Calculated properties

r2SCAN+rVV10 gives iron vanadium sulfide (Fe<sub>2</sub>VS<sub>3</sub>) [P2<sub>1</sub>/m, No. 11] a maximum spin moment within an atomic sphere of 2.94 μB.
r²SCAN gives iron selenide (Fe<sub>5</sub>Se<sub>4</sub>) [I4/m, No. 87] a density of states at the Fermi level of 0.38 per eV per atom.
r2SCAN with spin–orbit coupling gives In<sub>2</sub>(C<sub>2</sub>O<sub>4</sub>)(SeO<sub>3</sub>)<sub>2</sub>·4H<sub>2</sub>O [P-1, No. 2] a hole-band spin splitting of 0.00 meV, a valence-band spin-splitting coefficient α of 0.00 eV Å, a spin-splitting energy ΔE (CB) of 0.00 meV and a conduction-band spin-splitting constant α of 0.00 eV Å.
r2SCAN+U gives magnesium manganese vanadium oxide (MgMnVO<sub>4</sub>) [C222<sub>1</sub>, No. 20] an average Bader charge of Mg of 1.76 e, an average Bader charge of Mn of 1.53 e, an average Bader charge of V of 2.20 e and an average Bader charge of O of -1.37 e.